DFT results

aqueous cleavage of the Si-O bond of Si(CH2Cl)(OH)2-OSiH3 (a cluster model of a low-k film or a silane's monolayer) by HF2⁻, 3 further explicit waters, etchant at 1 mol/L, associative path; PBE0-D3(BJ)/SMD//B3LYP-D4 (remark: this method missed its lab check); Gibbs free energy of the reactant complex relative to the separated reactants at 25 °C: 9.2 kJ mol⁻¹; free energy of TS1 (Si–F formation with H transfer) relative to the isolated reactants at 25 °C: 55.7 kJ mol⁻¹; Gibbs free energy change for forming the intermediate adduct from the separated reactants at 25 °C: 37.8 kJ mol⁻¹; ΔG(separated reactants → TS2) for Si–O bond cleavage with transfer of hydrogen at 25 °C: 59.5 kJ mol⁻¹; ΔGPC relative to isolated reactants (T = 25 °C): 15.2 kJ mol⁻¹
the aqueous cleavage of the Ga-O bond of Ga(OH)2(H2O)-OGa(OH)2(H2O) (a cluster model of Ga2O3) by acetic acid, 3 further explicit waters, etchant at 1 mol/L, a path on which the metal first binds the new group; r2SCAN-D4/SMD//B3LYP-D4 (remark: this method missed its lab check; includes the metal's uptake of water; the metal may hold too few waters; forms with a further bridge, which can be much lower, were left out); Gibbs free energy of the reactant complex relative to the separated reactants at 25 °C: -14.7 kJ mol⁻¹; free energy of TS1 (Ga–O formation with H transfer) relative to the isolated reactants at 25 °C: -5.8 kJ mol⁻¹; ΔG(INT) relative to isolated reactants (bond unbroken, new metal-bound group other than H₂O, T = 25 °C): -35.1 kJ mol⁻¹; free energy of the second transition state (Ga–O bond breaking) relative to the isolated reactants at 25 °C: 7.6 kJ mol⁻¹; ΔGPC relative to isolated reactants (T = 25 °C): -12.5 kJ mol⁻¹
Zn-O bond cleavage in Zn(OH)(H2O)2-OIn(OH)2(H2O) (a cluster model for In, Ga, Zn or Sn oxides such as IGZO or ITO) by aqueous HCl, 3 further explicit waters, etchant at 1 mol/L, its parts already together, a path on which the metal first binds the new group; PBE0-D3(BJ)/SMD//B3LYP-D4 (remark: this method missed its lab check; includes the metal's uptake of water; the metal may hold too few waters; forms with a further bridge, which can be much lower, were left out); Gibbs free energy of the reactant complex relative to the separated reactants at 25 °C: -59.8 kJ mol⁻¹; Gibbs free energy of the first transition state (Zn-Cl bond formation) relative to the separated reactants at 25 °C: -49.4 kJ mol⁻¹; ΔG(INT) relative to isolated reactants (bond unbroken, new metal-bound group other than H₂O, T = 25 °C): -82.5 kJ mol⁻¹; free energy of the second transition state (Zn–O bond breaking) relative to the isolated reactants at 25 °C: -50.9 kJ mol⁻¹; ΔGPC relative to isolated reactants (T = 25 °C): -77.8 kJ mol⁻¹
Ga–N bond cleavage by aqueous HF in [Ga(OH)3–NH2]⁻ (a cluster model of GaN in alkaline solution), 3 further explicit waters, etchant at 1 mol/L, a path on which the metal first binds the new group; PBE0-D3(BJ)/SMD//B3LYP-D4 (remark: this method missed its lab check; includes the metal's uptake of water; the metal may hold too few waters); Gibbs free energy of the reactant complex relative to the separated reactants at 25 °C: -64.5 kJ mol⁻¹; Gibbs free energy of the first transition state (Ga-F bond formation) relative to the separated reactants at 25 °C: -48.2 kJ mol⁻¹; ΔG(INT) relative to isolated reactants (bond unbroken, new metal-bound group other than H₂O, T = 25 °C): -73.0 kJ mol⁻¹; free energy of the second transition state (Ga–N bond breaking) relative to the isolated reactants at 25 °C: -57.7 kJ mol⁻¹; ΔGPC relative to isolated reactants (T = 25 °C): -65.7 kJ mol⁻¹
splitting of the silicon model compound Si(OH)3-SiH3 at the Si-Si bond by HF in water, 3 further explicit waters, etchant at 1 mol/L, associative path; DLPNO-CCSD(T)/CBS//B3LYP-D4 plus ωB97M-V/SMD solvation (remark: this method missed its lab check); Gibbs free energy of the reactant complex relative to the separated reactants at 25 °C: 20.8 kJ mol⁻¹; ΔG‡(TS1) relative to separated reactants (Si–F formation + 2 H transfers, 25 °C): 64.7 kJ mol⁻¹; Gibbs free energy change for forming the intermediate adduct from the separated reactants at 25 °C: 45.5 kJ mol⁻¹; Gibbs energy at 25 °C of the second activated complex (Si–Si bond scission and 3 hydrogen transfers) taking the separated reactants as zero: 82.6 kJ mol⁻¹; ΔGPC relative to isolated reactants (T = 25 °C): -122.6 kJ mol⁻¹
OH⁻-induced splitting of SiF3-OSiF3 (SiO2 model cluster) at its Si–O bond under aqueous conditions, 3 further explicit waters, etchant at 1 mol/L, associative path; LC-ωPBE-D3(BJ)/SMD//B3LYP-D4 (remark: this method missed its lab check); Gibbs free energy of the reactant complex relative to the separated reactants at 25 °C: 47.6 kJ mol⁻¹; Gibbs free energy change for forming the intermediate adduct from the separated reactants at 25 °C: -96.5 kJ mol⁻¹; free energy of the second transition state (Si–O bond breaking) relative to the isolated reactants at 25 °C: -45.7 kJ mol⁻¹; ΔGPC relative to isolated reactants (T = 25 °C): -94.2 kJ mol⁻¹
aqueous cleavage of the Si-O bond of Si(OH)-O at a corner of the cage Si4O6, whose other corners bear H (a cluster model of SiO2) by HF2⁻, 3 further explicit waters, etchant at 1 mol/L, associative path; ωB97M-V/SMD//B3LYP-D4 (remark: this method missed its lab check); Gibbs free energy of the reactant complex relative to the separated reactants at 25 °C: 13.9 kJ mol⁻¹; Gibbs free energy of the first transition state (Si-F bond formation) relative to the separated reactants at 25 °C: 29.0 kJ mol⁻¹; Gibbs free energy change for forming the intermediate adduct from the separated reactants at 25 °C: 7.4 kJ mol⁻¹; free energy of the second transition state (Si–O bond breaking) relative to the isolated reactants at 25 °C: 19.6 kJ mol⁻¹; ΔGPC relative to isolated reactants (T = 25 °C): -57.0 kJ mol⁻¹
the aqueous cleavage of the Si-N bond of SiF3-N(SiH3)2 (a cluster model of silicon nitride) by OH⁻ with N(CH3)4⁺, 3 further explicit waters, etchant at 1 mol/L, its parts already together, associative path; r2SCAN-D4/SMD//B3LYP-D4 (remark: this method missed its lab check); Gibbs free energy of the reactant complex relative to the separated reactants at 25 °C: 24.5 kJ mol⁻¹; Gibbs free energy change for forming the intermediate adduct from the separated reactants at 25 °C: -79.9 kJ mol⁻¹; ΔG‡ of TS2 (Si–N scission with 2 H transfers, 25 °C) measured from the separated reactants: -9.3 kJ mol⁻¹; ΔGPC relative to isolated reactants (T = 25 °C): -103.9 kJ mol⁻¹